We ran LDA on AlZr (space group P4/mmm) (uniaxial strain ε = -0.8% along [001]) and found that its density of states within about 0.2 eV of the Fermi energy is 0.747 states/eV per atom, its mean magnitude of the group velocity on the Fermi surface is 4.929 10⁵ m/s, its strain energy is 0.449 meV atom⁻¹ and its uniaxial stress (tension positive) is -1.011 GPa. We ran PBE on B2 NiAl (space group Pm-3m) (+2% uniaxial strain along [110]) and found that its density of states within about 0.2 eV of the Fermi energy is 0.431 states/eV per atom, its mean magnitude of the group velocity on the Fermi surface is 6.843 10⁵ m/s, its strain energy is 3.386 meV atom⁻¹ and its uniaxial stress (tension positive) is 4.458 GPa. When SnSi2 (space group Imma) is calculated with PBEsol, the density of states within about 0.2 eV of the Fermi energy is 0.121 states/eV per atom. We ran PBEsol on Bi4Au2YLa (space group P4mm) (uniaxial strain ε = +1% along [100]) and found that its density of states within about 0.2 eV of the Fermi energy is 0.416 states/eV per atom, its strain energy is 0.373 meV atom⁻¹ and its uniaxial stress (tension positive) is 0.496 GPa. When SnCdRh2 (space group Fm-3m) (under 5 GPa) is calculated with PBEsol, the density of states within about 0.2 eV of the Fermi energy is 0.594 states/eV per atom and the mean magnitude of the group velocity on the Fermi surface is 3.866 10⁵ m/s. We ran r2SCAN on Ti3V2N5 (space group R-3m) (+3% uniaxial strain along [0001]) and found that its density of states within about 0.2 eV of the Fermi energy is 0.500 states/eV per atom and its uniaxial stress (tension positive) is 12.69 GPa. We ran LDA (VWN)+SOC on TiNbC2 (space group P4/mmm) and found that its density of states within about 0.2 eV of the Fermi energy is 0.330 states/eV per atom and its mean magnitude of the group velocity on the Fermi surface is 6.269 10⁵ m/s. When Ru2VTa (space group P4/mmm) (biaxially strained by -2.25% in the (001) plane) is calculated with r2SCAN, the density of states within about 0.2 eV of the Fermi energy is 0.734 states/eV per atom, the mean magnitude of the group velocity on the Fermi surface is 4.424 10⁵ m/s, the strain energy is 17.34 meV atom⁻¹ and the average of the two in-plane principal stresses (tension taken as positive) is -9.029 GPa. We ran LDA on Ni2CoFe2Mn (space group P2/m) (uniaxial strain ε = +1.6% along [010]) and found that its density of states within about 0.2 eV of the Fermi energy is 0.777 states/eV per atom, its spin polarisation of the electronic states near the Fermi level is -54.10 % and its largest on-site spin moment is 3.397 μB. When NbTa2TiC4 (space group C2/m) (uniaxial strain ε = -1% along [100]) is calculated with PBEsol, the density of states within about 0.2 eV of the Fermi energy is 0.322 states/eV per atom, the strain energy is 1.731 meV atom⁻¹ and the uniaxial stress (tension positive) is -4.877 GPa. We ran PBE+D3(BJ) on NiPdTe4 (space group P2/m) and found that its density of states within about 0.2 eV of the Fermi energy is 0.486 states/eV per atom. When MoWTaS6 (space group P3m1) (biaxially strained by +0.75% in the (0001) plane) is calculated with vdW-DF-cx, the density of states within about 0.2 eV of the Fermi energy is 0.270 states/eV per atom.